formula, case, functional, remark, result
aqueous-phase complex formation equilibrium [Ga(H2O)6]³⁺ + NO2⁻ ⇄ [Ga(NO2)(H2O)5]²⁺ + H2O, "ligand, in any protonation state: nitrite", PBE0-D3(BJ)/SMD//B3LYP-D4 with no outer waters, the same calculation in ωB97M-V/SMD missed its lab check; the method's mean absolute error on like measurements is 8.8 log units, log K for binding at 25 °C 7.1
Ba-doped antipolar orthorhombic Pbca HfO2 with 3.12% Ba on the cation sites and 1.56% charge-compensating O vacancies on the O sites, "polar-phase (111) in-plane lattice, ε_∥ = -3%, this phase in its lowest-energy epitaxial orientation, single quasirandom Hf31BaO63 supercell", DFT (LDA), not checked against measurements, shortest cell edge in the pseudocubic setting 4.908 Å; intermediate axis length of the pseudocubic unit cell 4.985 Å; longest cell edge in the pseudocubic setting 5.137 Å
amorphous phase of In-Ga-Zn-O with 4:1:1 cation stoichiometry, "O atom (bonded to 2 In and 2 Zn; to 2 In and 1 Zn without the defect; 3.62 Å from the defect) at an O vacancy holding one H (charge -1; as H on metal; the missing O was bonded to 1 In and 2 Ga; nearest metals Zn at 1.7 Å, In at 1.8 Å, In at 2.3 Å, In at 2.4 Å and Ga at 3.5 Å)", DFT (r2SCAN), "such values missed their lab check; a learned potential made the glass; metals trap two of the electrons, and in HSE06 such forms are almost never as stable as charge +1", C_Q(¹⁷O) 3.95 MHz; EFG asymmetry parameter η 0.38
single Ag adatom at a close-packed step on vicinal W(110), -, transition-state theory on r²SCAN+rVV10, this method missed its lab check on barriers; the slab's magnetism may be an artefact, edge-diffusion jump rate per path along the base of the step at 25 °C 1.3e+08 s⁻¹; edge-diffusion jump rate per path along the base of the step at 100 °C 8e+08 s⁻¹; edge-diffusion jump rate per path along the base of the step at 250 °C 6.5e+09 s⁻¹; edge-diffusion jump rate per path along the base of the step at 400 °C 2.1e+10 s⁻¹
aqueous cleavage of the Si-N bond of Si(OH)3-NHSiH3 (a cluster model of silicon nitride) by water (helped by NH4⁺), "3 additional explicit water molecules, 1 M etchant, associative mechanism", LC-ωPBE-D3(BJ)/SMD//B3LYP-D4, this method missed its lab check, "free energy of the pre-reaction complex with respect to the isolated reactants at 25 °C 21.8 kJ mol⁻¹; G_rel of the Si–O bond-forming, H-transfer transition state TS1 (25 °C, zero at separated reactants) 70.0 kJ mol⁻¹; relative Gibbs energy of intermediate 1 (adduct, 25 °C, separated reactants = 0) 62.0 kJ mol⁻¹; Gibbs free energy of TS2 (2 H transfers) relative to the separated reactants at 25 °C 60.1 kJ mol⁻¹; G(INT2, adduct) − G(separated reactants) at 25 °C 27.2 kJ mol⁻¹; Gibbs free energy of TS3 (Si-N bond cleavage) relative to the separated reactants at 25 °C 37.3 kJ mol⁻¹"
the gas-phase reaction InMeF2 → InF2 + Me, -, PBE0-D3(BJ), -, "d(In-C) to the leaving ligand in the reactant 2.118 Å; total WMBO to the leaving ligand 0.91; relaxed force constant of the cleaved bond, before cleavage 208 N/m; Bader fragment charge of the leaving ligand before dissociation -0.24 e; D_e to unrelaxed fragments 302 kJ mol⁻¹"
the reaction SiClF* → SiF* + Cl* on Ru/Si-terminated CsCl-type RuSi(110), -, RPBE//rev-vdW-DF2, -, barrier height from the adsorbed reactant to the transition state 0.75 eV
m-HfO2, "Ru in an interstitial position, charge -1, spin 1/2, about C1 symmetry, nucleus: O with 3 Hf at 2.06 to 2.14 Å, 2.83 Å from the atom with the most spin", hybrid DFT (HSE06), this charge is never the stable one, "¹⁷O A_iso -12.9 MHz; oxygen-17 anisotropic hyperfine constant b, defined by A∥ = a + 2b -3.32 MHz; electric quadrupole interaction constant eQV_zz/h of O-17 1.09 MHz; EFG asymmetry parameter η 0.53; atomic spin population (Voronoi partitioning) 0.030 electrons; l = 0 projected spin population in the atom's PAW sphere 0.002 electrons"
gas-phase dissociation P(tBu)Cl2 → PCl2 + tBu, -, B2GP-PLYP-D3(BJ)//ωB97X-D3(BJ), not checked against measurements, BDE at 0 K 2.73 eV
"hydroxylated (0001) surface of α-quartz SiO2 (geminal silanols, 9.7 OH/nm²)", "ordered monolayer of the aminosilane C15H35NSi (O-H* + R-SiMe2(NMe2) → O-SiMe2R* + HNMe2, R = undecyl)", optB88-vdW on rev-vdW-DF2 geometries, "not checked against measurements; a small difference, which magnifies errors", ΔE_rxn per additional molecule for a coverage change from 1.95 to 2.44 nm⁻² (exothermic if negative) -1.2 eV; ΔE_rxn per additional molecule for a coverage change from 2.44 to 3.25 nm⁻² (exothermic if negative) -0.5 eV
dissociation of adsorbed RuO3 into RuO2* and O* on Al-terminated RuAl(100), -, RPBE//rev-vdW-DF2, -, barrier height from the adsorbed reactant to the transition state 0.32 eV; transition-state energy referenced to the vapour-phase reactant -5.01 eV
amorphous phase of In-Ga-Zn-O with 3:1:2 cation stoichiometry, "H atom (neighbours Ga at 1.56 Å (which has 3 O), Zn at 2.13 Å (4 O); nearest O at 2.59 and 2.66 Å) at interstitial H (charge -1; as H on metal; nearest metals Ga at 1.6 Å, Zn at 2.1 Å, In at 3.1 Å, Zn at 3.2 Å and In at 3.3 Å)", HSE06 on r²SCAN geometries, "such values missed their lab check, which had only other elements; a learned potential made the glass; usually not the lowest form at this charge; includes a lasting rearrangement of the glass", ²H QCC (C_Q) 0.072 MHz; EFG asymmetry parameter η 0.16
amorphous form of InGaZnO4, "H atom (of a hydroxyl; nearest O at 0.993 and 1.77 Å; its O has Ga at 1.87 Å (which has 4 O), In at 2.27 Å (5 O)) at an O vacancy holding two H (charge +2; as one H on metal and a hydroxyl; the missing O was bonded to 3 In and 1 Ga; nearest metals In at 2.1 Å, In at 2.2 Å, Ga at 2.3 Å, In at 2.4 Å and Ga at 3.4 Å)", DFT (r2SCAN), "such values missed their lab check, which had only other elements; a learned potential made the glass", ²H QCC (C_Q) 0.215 MHz; EFG asymmetry parameter η 0.01
2H-WS2, Fe in an interstitial position, G0W0 from r²SCAN + r²SCAN+rVV10 relaxation energies, a lower state may be missing; less sure for a partly filled d or f shell; a charge may not be stable; not converged with the cell's size; not checked against measurements, (2−/−) level relative to the valence band maximum 1.55 eV
H-terminated Si(111) (one H per surface Si atom), "etch step (*Si)3Si• + NF3(g) → (*Si)3SiF + NF2(g) (the dangling bond taking F from NF3), simulation box with 1.15 nm² in-plane area", transition-state theory on RPBE//r²SCAN+rVV10, r2SCAN+rVV10 missed its lab check on barriers; semilocal DFT tends to lower or remove radicals' barriers, "log10 reaction rate (s⁻¹ per free site, from gas, 1 Torr, 25 °C) -0.5; log10 reaction rate (s⁻¹ per free site, from gas, 1 Torr, 250 °C) 1.1; log10 reaction rate (s⁻¹ per free site, from gas, 1 Torr, 600 °C) 2.1"
gaseous LuS⁻, anion of: lutetium monosulfide, ωB97M-V//ωB97X-D3(BJ), -, 2S+1 (ground state) 1
amorphous Si2N2O network, "reaction Si-O + HBr → Si-Br + H-O of one molecule with one Si-O bond, scission of a representative 1.63 Å bond, with 2 O and 2 N around the attacked silicon and 2 Si subtending 135° at the leaving oxygen", r²SCAN+rVV10, this method missed its lab check on reaction energies; a learned potential made the glass, "ΔG_rxn (25 °C, each gas at 1 bar) 2.72 eV; ΔG_rxn (400 °C, each gas at 1 bar) 3.33 eV; ΔG_rxn (900 °C, each gas at 1 bar) 4.10 eV"
the reaction Si2H6* → 2 SiH3* on Si-terminated IrSi(011) (axes b < a < c), -, r²SCAN+rVV10//rev-vdW-DF2, "the same calculation in rev-vdW-DF2 missed its lab check; it probably has a faster way to split; only an estimate, as no saddle converged; further bonds break past the saddle", barrier height from the adsorbed reactant to the transition state 0.51 eV; transition-state energy referenced to the vapour-phase reactant -0.02 eV
Ir(111)-(2×2) with 0.25 ML of O in fcc sites, "C atom (bonded to H and 2 C; C-C 1.36 to 1.47 Å; one of 2 alike) of intact adsorbed MgCp2, coverage 0.98 × 10¹⁴ cm⁻²", r²SCAN on r²SCAN+rVV10 geometries, "partly dissociated, with a bond stretched by over 18%", "net Bader charge of the carbon atom in the ground state -0.07 e; Bader charge on core-ionised C, counting the hole's positive charge -1.21 e; adsorbate's uptake of Bader electrons in response to core ionisation (overstates the charge transfer) 0.68; CLS_max − CLS_min for C 1s over like atoms (initial state) 0.05 eV"
aqueous [Zn(C2H4O7P2)(H2O)3]²⁻, "distorted trigonal bipyramidal, singlet, ligand bound by 2 phosphoryl O, protonated at alcohol O; ligand, in any protonation state: 1-hydroxyethane-1,1-diphosphonate", ωB97M-V/SMD//B3LYP-D4 with no outer waters, -, HOMO energy level (E_HOMO) -9.203 eV; LUMO level (possibly a diffuse orbital) 0.558 eV; implicit solvation energy -979.6 kJ mol⁻¹; total dipole moment (COM origin) 22.45 D
isolated neutral Kr–Kr atom pair, best candidate found for the electronic ground state, scalar-relativistic r²SCAN, -, energy gap between the two lowest electronic configurations found at 1.1 Å 0.64 eV; energy gap between the two lowest electronic configurations found at 1.2 Å 0.32 eV; energy gap between the two lowest electronic configurations found at 1.3 Å 0.26 eV; energy gap between the two lowest electronic configurations found at 1.4 Å 0.04 eV; energy gap between the two lowest electronic configurations found at 1.6 Å 0.21 eV
surface step SiH3OC(CH3)(CHC(CH3)(O))* → SiH2OC(CH3)(CHC(CH3)(O))* + H* on the Ru(10-15) surface, -, r²SCAN+rVV10//rev-vdW-DF2, "the same calculation in rev-vdW-DF2 missed its lab check; it probably has a faster way to split; no saddle, as the path falls straight to the products; a reactant or product has no intact minimum", E_max of the proposed path vs. gas-phase reactant -1.78 eV
gaseous Ru(O)H⁺, cation of: hydridooxoruthenium, ωB97M-V//ωB97X-D3(BJ), a ground state's spin is unsure, 2S+1 (ground state) 3
amorphous phase of In-Ga-Zn-O with 1:1:4 cation stoichiometry, "O atom (bonded to 1 Ga and 2 Zn; 1.73 Å from the defect) at interstitial H (charge -1; as a hydroxyl; nearest metals Zn at 2.5 Å, Zn at 2.5 Å, Zn at 2.5 Å, Zn at 2.6 Å and Zn at 3.1 Å)", DFT (r2SCAN), "not checked against measurements; a learned potential made the glass; metals trap two of the electrons, and in HSE06 such forms are almost never as stable as charge +1; without the cell's charged background, about 0.2 eV higher per unit of positive charge; with the core hole its sign may differ", "ΔE_B(O 1s, initial state) with respect to the pristine-film O average -0.26 eV; initial-state O 1s core-level binding energy shift relative to the same atom in the defect-free structure -0.29 eV"